DFT results

An O vacancy (charge +2) in a-GaZnO (Ga:Zn = 2:1) was studied in r²SCAN (remark: not checked against measurements; a learned potential made the glass; without the cell's charged background, about 0.2 eV higher per unit of positive charge; with the core hole its sign may differ; some sites include a lasting rearrangement of the glass), where its initial-state O 1s binding-energy shift (averaged over the O within 4 Å of the defect, relative to the same atoms without it, mean over 34 sites) equals 0.18 eV, its initial-state O 1s binding-energy shift (averaged over the O within 4 Å of the defect, relative to the same atoms without it, lowest of 34 sites) equals -0.19 eV and its initial-state O 1s binding-energy shift (averaged over the O within 4 Å of the defect, relative to the same atoms without it, highest of 34 sites) equals 0.44 eV.
Ag on As's site in As2Se3 (C2/m) (on the 4i site with 6 Se neighbours at a mean 2.68 Å) was studied in HSE06 (remark: may be too deep; less sure for a partly filled d or f shell; a charge may not be stable; this method missed its lab check), where its transition level above valence band (0/-1) equals 0.08 eV, its transition level below conduction band (0/-1) equals 0.94 eV, its transition level above valence band (-1/-2) equals 0.21 eV, its transition level below conduction band (-1/-2) equals 0.81 eV, its transition level above valence band (-2/-4) equals 0.99 eV and its transition level below conduction band (-2/-4) equals 0.03 eV.
Within rev-vdW-DF2, an ordered monolayer of the thiol C12H23F3S (R-SH → RS* + H*, R = 12,12,12-trifluorododecyl, H* on a surface anion) on bare (101̄0) surface of AlN (remark: this kind of calculation missed its lab check) is found to have a packing density with the lowest energy per molecule (out of 2.59, 3.24 and 4.32) of 3.24 molecules/nm².
Within r2SCAN+rVV10, a short-circuited Al(111)/wurtzite AlN(0001)/Al(111) capacitor (12 cation planes thick, fcc Al strained to fit the film, abrupt single-domain model, at the interface that the polarization points toward) (remark: not checked against measurements; an electrode reconstructed) is found to have an areal density of contacts from the film's Al to the electrode's Al of 12.0 per nm², a shortest length of contacts from the film's Al to the electrode's Al of 2.69 Å and a mean length of contacts from the film's Al to the electrode's Al of 2.78 Å.
An O atom (bonded to 1 In, 1 Ga and 2 Zn; to 1 In, 1 Ga and 1 Zn without the defect; 2.88 Å from the defect) at an O vacancy with one H 3.3 Å away (charge -1; as H on metal; the missing O was bonded to 2 Ga and 1 Zn; the metals nearest to the vacant site are In at 1.5 Å, Ga at 1.8 Å, Zn at 2.1 Å, In at 3.2 Å and Ga at 3.3 Å) in amorphous In-Ga-Zn-O (In:Ga:Zn = 1:2:1) was studied in HSE06 on r2SCAN geometries (remark: such values missed their lab check; a learned potential made the glass; metals trap two of the electrons, and in HSE06 such forms are almost never as stable as charge +1), where its quadrupole coupling C_Q of ¹⁷O equals -2.62 MHz.
A Ga atom (bonded to 4 O; 2.61 Å from the defect) at an O vacancy holding one H (charge -1; as H on metal; the missing O was bonded to 1 In and 2 Ga; nearest metals Ga at 1.7 Å, In at 1.8 Å, Ga at 2.2 Å, Ga at 3.2 Å and Ga at 3.3 Å) in amorphous In-Ga oxide (In:Ga = 1:5) was studied in r²SCAN (remark: not checked against measurements; a learned potential made the glass; metals trap two of the electrons, and in HSE06 such forms are almost never as stable as charge +1; without the cell's charged background, about 0.2 eV higher per unit of positive charge; with the core hole its sign may differ), where its initial-state Ga 1s binding-energy shift (relative to its element's mean in the defect-free film) equals -0.20 eV and its initial-state Ga 1s binding-energy shift (relative to the same atom without the defect) equals 0.02 eV.
a Ga DB (As_2O back-bonded) near Al₂O₃/In₀.₅Ga₀.₅As(001) with cation termination (0.5 Å into the In0.5Ga0.5As from interface 1, the upper cation-terminated (001) face of In0.5Ga0.5As against Al2O3, total charge 0, reaction: Ga-H + H2O → Ga-OH + H2) was studied in RPBE (remark: one path at one site in one model; the products have a lower arrangement; not checked against measurements), where its energy of the final state relative to the neutral passivated site alone and H2O in the gas equals 0.20 eV.
Within r2SCAN with HSE06 band edges, a Re-for-Al substitution in cubic ordered AlSb₀.₁₂₅As₀.₈₇₅ (F4̄3m, no. 216) (ordered alloy, 16e, first shell of 3 As and 1 Sb at 2.49 Å on average, atoms exchanged with elemental reservoirs) (remark: not checked against measurements) is found to have a formation energy with Fermi level in mid gap of 3.88 eV and a most stable charge with Fermi level in mid gap of 0.00 e.
Within transition-state theory on HSE06-D3(BJ)//r2SCAN+rVV10, the etch step CHF3(g) → CHF2 (on 1 As) + F (on 1 Ga) (CHF3 breaking its C-F bond) on bare In₀.₅Ga₀.₅As(110) slab (in-plane cell area of 1.46 nm²) (remark: not checked against measurements; the alloy is an ordered stand-in) is found to have a log10 of the rate of crossing the barrier in s⁻¹ (from the gas at 1 Torr, per free site, 25 °C) of -17.9, a log10 of the rate of crossing the barrier in s⁻¹ (from the gas at 1 Torr, per free site, 250 °C) of -9.5, a log10 of the rate of crossing the barrier in s⁻¹ (from the gas at 1 Torr, per free site, 600 °C) of -4.8, a log10 of the rate constant of crossing the barrier in s⁻¹ (from the adsorbed state, 25 °C) of -11.6, a log10 of the rate constant of crossing the barrier in s⁻¹ (from the adsorbed state, 250 °C) of -1.6 and a log10 of the rate constant of crossing the barrier in s⁻¹ (from the adsorbed state, 600 °C) of 3.7.
Pt at the bcc Mo Σ13 (510)[001] symmetric tilt boundary (lowest-energy interstitial site, one solute atom per 0.76 nm²) was studied in r²SCAN (remark: this method missed its lab check), where its segregation energy from a substitutional site in bulk Mo (negative if bound) equals -0.26 eV.
Antisite mixing between the sublattices of orthorhombic Al₂Ti (Cmmm, no. 65) (long-range order parameter S = -0.01 (S = 1 fully ordered, S = 0 fully random), ferromagnetic starting moments) was studied in r2SCAN on PBEsol geometries (remark: this functional tends to overestimate metals' moments; relaxed without spin), where its density of states at the Fermi level equals 0.63 states/(eV atom) and its energy above the perfect crystal equals 0.228 eV/atom.
A C atom (in a molecule with no bond to the surface; bonded to H, O and 2 C) of intact adsorbed iPrOH on (0001)-oriented crystalline SiO₂ (α-quartz) with 9.7 geminal surface hydroxyls per nm² (surface concentration Γ = 0.70 nm⁻²) was studied in r2SCAN on r2SCAN+rVV10 geometries, where its Bader charge of C (ground state) equals 0.49 e, its Bader charge of C (with the core hole, counting its charge) equals -0.60 e and its adsorbate's gain of Bader electrons with the core hole (which overstates the charge transfer) equals 0.07.
monoclinic Ga₂O₃ (C2/m, no. 12) (β-gallia structure, lattice parameters b < c < a, monoclinic angle 104°, compressed in the [001] direction with transverse and shear stresses relaxed) was studied in PBEsol (remark: not checked against measurements; in r2SCAN an instability sets in before the peak), where its ideal compressive strength (first peak of the true stress) equals 103.1 GPa and its engineering compressive strain at the peak stress equals 29 %.
a single Ti adatom on 1.5% biaxially tensile-strained Rh(111) was studied in transition-state theory on RPBE with PBEsol's prefactor (remark: not checked against measurements), where its rate per path of hopping in the easiest direction (25 °C) equals 4.2e+07 s⁻¹, its rate per path of hopping in the easiest direction (100 °C) equals 4e+08 s⁻¹, its rate per path of hopping in the easiest direction (250 °C) equals 5.1e+09 s⁻¹ and its rate per path of hopping in the easiest direction (400 °C) equals 2.1e+10 s⁻¹.
The reaction Si2H6(g) + H* → SiH3* + SiH4(g) (exchange with a surface group; the molecule's Si atom gives one of its own H atoms to the leaving group, and takes the surface's) at a surface Sn atom next to Ge on H-covered Ge(001)-2×1 (2.56 nm² cell) was studied in r2SCAN+rVV10, where its length of the new Si-Sn bond in the product equals 2.58 Å and its length of the new Si-H bond in the product equals 1.49 Å.
Within r2SCAN+rVV10, adsorption structure of MoOCl₄ on bare, non-hydroxylated m-ZrO₂(1̄11) (undissociated, 0.75 molecules/nm²) (remark: partly dissociated, with a bond stretched by over 18%) is found to have a deformation energy of the surface of 2.09 eV, a deformation energy of the adsorbate of 2.65 eV, an interaction energy of the deformed adsorbate and surface of -7.78 eV, a nonlocal dispersion term of the adsorption energy of -0.57 eV, a zero-point energy change on adsorption of 0.03 eV and a highest harmonic wavenumber of the adsorbate of 1017 cm-1.